Calculated properties

r2SCAN meta-GGA run on Ti₃HgC₂ (space group P6₃/mmc) finished: atomic volume = 13 Å^3/atom